Simulation summary

| Compound | Space group | Functional | Cell volume per atom [Å³ per atom] |
|---|---|---|---|
| rhombohedral W₃Ta₂ | R3̄m | SevenNet-l3i5 (machine-learned potential) | 16.7 |